First-principles data

Compound	Symmetry	Case	Functional	Remark	Result
ordered Ba₀.₂Ca₀.₈Te	C2/m, monoclinic	-4.5% biaxial strain in the (001) plane, other dimensions held	DFT (PBEsol)	without LO-TO splitting	highest-frequency Γ mode without LO–TO splitting 228 cm-1
Ta₅Rh	C2/m, monoclinic	-	PET-OMat-S (machine-learned potential)	without LO-TO splitting	highest-frequency Γ mode without LO–TO splitting 182 cm-1
BeGa₂SiN₄	I-42m, tetragonal	-	DFT (PBEsol)	doubtful	CBM effective mass 0.40 mₑ
Hf2ZrIr6Pt3	C2/m	+0.75% biaxial strain in the (001) plane	r2SCAN meta-GGA	-	maximum first-shell Zr–neighbour separation r_max 2.841 Å; lattice strain Δd/d0 of the (001) planes -0.395 %
Ag2CoSn	P63/mmc	-	DFT (PBEsol)	without LO-TO splitting	highest-frequency Γ mode without LO–TO splitting 228 cm-1
NaGaSSe	I212121	-	SevenNet-0 (machine-learned potential)	without LO-TO splitting	highest-frequency Γ mode without LO–TO splitting 316 cm-1
Au3AgCu2	P4/mmm	-	SG4	-	ΔEf -0.1 eV per atom
In₂Al₅As₆Sb	R3m, rhombohedral	-2.25% biaxial strain in the (0001) plane	r2SCAN meta-GGA	-	volume per atom 24 Å³/atom
V₂AlC MAX phase	P6₃/mmc, hexagonal	-1% uniaxial strain along [11-20]	PET-MAD-S 1.6 (machine-learned potential)	-	volume per atom 12 Å³/atom
Ca₄SnP	P4/mmm, tetragonal	-	PET-MAD-S 1.6 (machine-learned potential)	-	K0 36 GPa
Ca₂Na₂SeTeF₂	P4mm, tetragonal	-	HISS	without LO-TO splitting	highest-frequency Γ mode without LO–TO splitting 330 cm-1
Ta₂ZrGe₆	C222, orthorhombic	-	SevenNet-l3i5 (machine-learned potential)	-	lowest zone-center optical phonon frequency (negative if imaginary) 96.70 cm-1
Sm₃CoSn	Pm-3m, cubic	on the lattice of La3CoSn	PBEsol+SOC	doubtful	calculated energy gap 0.0 eV
MgCu₂SiS₂Se₂	C2, monoclinic	-	r2SCAN+D3(BJ)	-	calculated energy gap 1.7 eV
Au₃Sn₄	C2/m, monoclinic	-	SevenNet-l3i5 (machine-learned potential)	-	polycrystalline shear modulus in the Voigt-Reuss-Hill approximation 6.96 GPa; Hill-averaged Young's modulus 20.14 GPa; VRH Poisson's ratio 0.448; longitudinal acoustic velocity (polycrystalline average) 2.686 km s⁻¹; transverse sound velocity vt of the polycrystalline aggregate 0.827 km s⁻¹; Debye temperature derived from elastic moduli 96.11 K
ordered Cs₁.₅K₀.₅Te	P-4m2, tetragonal	-	DFT (PBEsol)	-	volume per atom 54 Å³/atom
Co3Cu	P4/mmm	-	DFT-LDA	-	N(E) within ~0.2 eV of EF 1.134 states/eV per atom; mean carrier speed at the Fermi energy 2.753 10⁵ m/s; spin polarization P close to the Fermi level -67.41 %; maximum site-projected spin moment 1.555 μB
MgAgCu	P4/nmm	-	r2SCAN+SOC	-	calculated energy gap 0.0 eV
TlIn₃H₄Te₄	P1, triclinic	-	HSE06+D3(BJ)	-	volume per atom 26 Å³/atom
Ru₃Zn	P-6m2, hexagonal	-1% biaxial strain in the (10-10) plane	r2SCAN meta-GGA	doubtful: differences from other cells or methods may come from unequal k-meshes, smearings or other settings; without LO-TO splitting	highest-frequency Γ mode without LO–TO splitting 291 cm-1
Zr₂Ge	I4/mcm, tetragonal	-	DFT-LDA	-	N(E) within ~0.2 eV of EF 0.509 states/eV per atom
Li₂MgBr₂Cl₂	Cmmm, orthorhombic	-	WC	-	transverse sound velocity vt of the polycrystalline aggregate 2.213 km s⁻¹; Debye temperature derived from elastic moduli 264.2 K
Ba2WO5	Pnma	+3.6% uniaxial strain along [100], other dimensions held	CHGNet 0.3.0+D3(BJ) (machine-learned potential)	-	E(ε) − E(0) 5.962 meV/atom; uniaxial stress (tension positive) 3.151 GPa
ordered Li₂Te₀.₅Se₀.₅S₂	C2/m, monoclinic	-	WC	-	CBM effective mass 0.35 mₑ